Computed values

r2SCAN+U predicts that elpasolite VNaK2F6 has a volume of 14.3 Å³/atom.
r²SCAN predicts that BiNBr3 in F222 has a volume of 41.4 Å³/atom.